Computed values

## HfSi$_3$Ti$_2$ (Cmmm), under 4 GPa pressure
PBE results
remark: doubtful
N(E) within ~0.2 eV of E$_F$: 0.494 states/eV per atom

## Hf$_2$N$_3$Zr$_2$ (R3m)
MACE-MPA-0 (machine-learned potential) results
volume per atom: 13.6 Å³ per atom

## InGaS3 (C2/m), +0.5% biaxial strain in the (001) plane
PBEsol results
volume per atom: 21.7 Å³ per atom

## vacancy-ordered double perovskite cesium hexachlorotellurate (Fm-3m), -2.4% uniaxial deformation along [110], cell otherwise fixed
PBE results
mean nearest-neighbour (NN) spacing: 2.820 Å
shortest Te–X distance (X in the first shell): 2.563 Å
d$_{max}$ from Te to its first coordination shell: 2.566 Å